Calculated properties

formula & space group & theory & result \\
\hline
tetragonal MnPd6Ti & P4/mmm & r²SCAN & Pd–Pd nearest-neighbor distance 2.73 Å; closest Ti–Pd contact distance 2.73 Å; closest Mn–Pd contact distance 2.75 Å \\
monoclinic Ba2Cm(BO3)2Cl & P2_1/m & r²SCAN & closest B–O contact distance 1.35 Å; nearest-neighbour distance d(Cm–O) 2.33 Å; closest Ba–O contact distance 2.62 Å; closest Ba–Cl contact distance 3.22 Å \\
monoclinic AuCaZn11 & C2/m & r²SCAN & Zn–Zn nearest-neighbor distance 2.55 Å; closest Au–Zn contact distance 2.59 Å; closest Ca–Zn contact distance 3.17 Å \\
C4H10SeSn & P21/c & r2SCAN+rVV10 & closest C–H contact distance 1.09 Å; closest C–Se contact distance 1.95 Å; closest Sn–C contact distance 2.15 Å \\
AgZn2Al2 & R-3m & r²SCAN & closest Zn–Al contact distance 2.71 Å; closest Ag–Zn contact distance 2.75 Å \\
KAg2GaF6 & P21/c & r²SCAN & closest Ga–F contact distance 1.88 Å; closest Ag–F contact distance 2.39 Å; closest K–F contact distance 2.50 Å \\
tetragonal MoPt4W & P4/mmm & r²SCAN & closest Mo–Pt contact distance 2.73 Å; closest W–Pt contact distance 2.73 Å \\
tetragonal CFe2MgMn & P4/mmm & r²SCAN & closest Fe–C contact distance 1.94 Å; closest Mn–C contact distance 2.03 Å; closest Mg–Mn contact distance 2.74 Å \\
monoclinic C2IPu2 & C2/c & r²SCAN & C–C nearest-neighbor distance 1.37 Å; closest Pu–C contact distance 2.31 Å; closest Pu–I contact distance 3.33 Å \\
orthorhombic NbO9RbTi3 & Pmn2_1 & r²SCAN & closest Ti–O contact distance 1.76 Å; closest Nb–O contact distance 1.86 Å; closest Rb–O contact distance 2.93 Å \\
Ag5Cl7 & P-1 & r2SCAN+rVV10 & closest Ag–Cl contact distance 2.48 Å \\
tetragonal Al4IrLa2Pd3 & P-4m2 & r²SCAN & closest Ir–Al contact distance 2.50 Å; closest Pd–Al contact distance 2.50 Å; closest La–Ir contact distance 3.32 Å \\
orthorhombic Cu2LaSn & Pmmn & r²SCAN & Cu–Cu nearest-neighbor distance 2.66 Å; closest Cu–Sn contact distance 2.66 Å; closest La–Cu contact distance 3.06 Å \\
monoclinic Au6CuSnSr2 & C2/m & r²SCAN & closest Cu–Au contact distance 2.57 Å; closest Au–Sn contact distance 2.74 Å; closest Sr–Au contact distance 3.24 Å \\
LiHI & Immm & r2SCAN+rVV10 & H–H nearest-neighbor distance 0.75 Å; closest Li–I contact distance 2.76 Å \\
LiPtRhO4 & Imma & r²SCAN & closest Li–O contact distance 2.03 Å; closest Pt–O contact distance 2.03 Å; closest Rh–O contact distance 2.05 Å \\
trigonal Ba3Sb2 & P-3m1 & r2SCAN+rVV10 & closest Ba–Sb contact distance 3.46 Å \\
MnNi14Sb & P4/mmm & r²SCAN & Ni–Ni nearest-neighbor distance 2.44 Å; closest Mn–Ni contact distance 2.52 Å; closest Ni–Sb contact distance 2.52 Å \\
La2Br5 & P21/m & r2SCAN+rVV10 & closest La–Br contact distance 3.02 Å \\
orthorhombic GaPSr & Pnma & r²SCAN & closest Ga–P contact distance 2.45 Å; closest Sr–P contact distance 3.00 Å \\
cubic Mn2S4Sn & Fd-3m & r²SCAN & closest Sn–S contact distance 2.44 Å; closest Mn–S contact distance 2.55 Å \\
tetragonal Ce3Mn2N3P2 & I4/mmm & r²SCAN & closest P–N contact distance 1.72 Å; closest Mn–P contact distance 2.27 Å; closest Ce–N contact distance 2.38 Å \\
orthorhombic HfO4Ti & Cmmm & r²SCAN & closest Ti–O contact distance 1.96 Å; closest Hf–O contact distance 2.06 Å \\
monoclinic BaF8Lu2 & C2/m & r²SCAN & closest Lu–F contact distance 2.21 Å; closest Ba–F contact distance 2.72 Å \\